Crystal & Space group & System & Method & Remark & Result \\
\hline
bare β-Ga₂O₃ (010) surface & - & surface Ga atom (bonded to 5 O; 1.7 Å below the adsorbate-free surface's top heavy atom) beside reacted AlMe2Cl (split into CH3AlCl (on Ga and O) and CH3 (on Ga)), surface concentration Γ = 0.73 nm⁻² & r²SCAN ΔSCF on r²SCAN+rVV10 geometries & its lab check passed, but had no case like this; the surface is metastable, as it has a lower form; its calibration, in a metal, may not carry over; other products may be lower & binding energy E_b of the gallium 2p3/2 level with respect to the vacuum level of the surface without adsorbates (calibrated to one measured line) 1123.59 eV \\
HfSiO4 & I41/amd & P on Si's site next to a vacancy of Hf, charge -3, atom: O with 1 Si at 1.58 Å and 1 Hf at 2.05 Å, 2.2 Å from the defect & PBEsol ΔSCF on r²SCAN geometries & such values missed their lab check & E_B(O 1s) − E_B(O 1s, perfect crystal) -2.10 eV \\
otherwise H-passivated 4H-SiC(000-1) surface with bilayer-high steps & - & reaction H(g) + CH3* → CH4(g) (abstraction by a radical) at a surface Si atom at a step's edge, H* on an Si next to the site, 2.62 nm² cell & ωB97M-V//r²SCAN+rVV10 & r2SCAN+rVV10 missed its lab check on barriers & activation energy from the adsorbed state 1.04 eV; ΔE_TS with reactants at infinite separation as reference 1.07 eV; backward barrier from the adsorbed products 2.11 eV; ΔE‡_overall, largest rise from any state to a subsequent one, desorption step included 1.07 eV \\
amorphous phase of In-Ga-Zn-O with 2:1:2 cation stoichiometry & - & In atom (bonded to 5 O; to 6 O without the defect; 2.66 Å from the defect) at an O vacancy (charge 0; the missing O was bonded to 2 In, 1 Ga and 1 Zn; nearest metals Zn at 1.5 Å, Ga at 1.6 Å, In at 2.7 Å, In at 2.7 Å and Zn at 3.2 Å) & DFT-r2SCAN & not checked against measurements; a learned potential made the glass; with the core hole its sign may differ & initial-state In 1s binding energy relative to the average for indium in the defect-free film 0.08 eV; In 1s binding energy shift without final-state effects, relative to the same atom in the absence of the defect 0.02 eV \\
gas-phase protolysis of (cyclopentadienyl)(1,5-cyclooctadiene)iridium, Ir(cod)Cp + N₂H₄ → Ir(NH₂NH)(cod) + CpH & - & cod: 1,5-cyclooctadiene & PW6B95-D3(BJ)//ωB97X-D3(BJ) & the same calculation in ωB97M-V missed its lab check on activation energies; the saddle lies below the separated products & ΔH‡(298 K) relative to separated reactants on the singlet surface 129.5 kJ mol⁻¹ \\
hydroxylated (-111) face of monoclinic-phase HfO₂ with singly coordinated OH at 2.3 nm⁻² and bridging OH at 2.3 nm⁻² & - & band of the Hf-F stretch of F bonded to Hf and Mo (3 modes per cell) at the reacting site after the step O-H* + MoF6 → O-MoF5* + HF, 1.3 nm² surface cell & r²SCAN+rVV10 & not checked against measurements; other bonds also changed, which the equation doesn't show; the product may have lower forms; less sure, as it couples to atoms that were held & IR intensity per cell with the field normal to the surface 8.9 km/mol \\
amorphous gallium zinc oxide with an atomic Ga:Zn ratio of 5:1 & - & H atom (neighbours Ga at 1.55 Å (which has 3 O), Zn at 2.23 Å (4 O); nearest O at 2.40 and 2.64 Å) at an O vacancy holding one H (charge -1; as H on metal; the missing O was bonded to 3 Ga and 1 Zn; nearest metals Ga at 1.6 Å, Ga at 1.7 Å, Ga at 2.3 Å, Zn at 2.6 Å and Ga at 3.4 Å) & DFT-r2SCAN & such values missed their lab check, which had only other elements; a learned potential made the glass; metals trap two of the electrons & ²H QCC (C_Q) 0.085 MHz; η_Q 0.06 \\
the reaction SiH2I2* → SiHI2* + H* on Si-terminated NbSi2(10-12) precovered with 3.9 N(CH3)2 per nm² & - & 1.53 nm² cell & RPBE//rev-vdW-DF2 & not checked against measurements; an adsorbed state may be short-lived; it may split as it lands; the surface itself rearranges; a bond is so stretched that an adsorbate may be little more than its pieces; the layer rearranges into a higher form than its reference, and a lower one may exist & energy of reaction with all species adsorbed separately 0.60 eV \\
reaction of aqueous HF₂⁻ with Si(SiH₃)₃-Cl (a cluster model of Si after halogen etching) that breaks the Si-Cl bond & - & 4 additional explicit water molecules, 1 M etchant, associative mechanism & ωB97M-V/SMD//B3LYP-D4 & this method missed its lab check; the change with temperature is unreliable; rough, as its top isn't a saddle & overall free-energy barrier ΔG‡ (80 °C, largest climb from the reactants or any earlier minimum) 30.0 kJ mol⁻¹; common logarithm of the transition-state theory (TST) rate per bond per second in 1 molar etchant at 80 °C 8.4 \\
amorphous Ga-Zn oxide (Ga:Zn = 1:2) & - & O atom (bonded to 1 Ga and 3 Zn; 2.83 Å from the defect) at an O vacancy holding one H (charge -1; as H on metal; the missing O was bonded to 1 Ga and 2 Zn; nearest metals Zn at 1.4 Å, Ga at 1.6 Å, Zn at 2.3 Å, Zn at 3.2 Å and Zn at 3.3 Å) & DFT-r2SCAN & not checked against measurements; a learned potential made the glass; metals trap two of the electrons, and in HSE06 such forms are almost never as stable as charge +1; without the cell's charged background, about 0.2 eV higher per unit of positive charge; with the core hole its sign may differ & initial-state O 1s binding energy relative to the average for oxygen in the defect-free film -0.14 eV; O 1s binding energy shift without final-state effects, relative to the same atom in the absence of the defect -0.14 eV \\
rutile MgF2 & P42/mnm & Se on F's site, with the pure elements as reservoirs & r²SCAN with HSE06 band edges & not checked against measurements & midgap formation energy 8.22 eV; preferred defect charge q with the electron chemical potential at mid-gap 0.00 e \\
SiO₂(101) surface (α-cristobalite) bearing 4.9 OH/nm² as single silanols & - & reaction O-H* + SbI3 → O-SbI2* + HI (first ligand exchange), 1.63 nm² supercell & transition-state theory on rev-vdW-DF2//r²SCAN+rVV10 & r2SCAN+rVV10 missed its lab check on barriers; a higher saddle may lie on the way; the products lie above the transition state & log10[k(300 °C)/s⁻¹], starting from the adsorbed state 5.4; log10[k(400 °C)/s⁻¹], starting from the adsorbed state 6.3 \\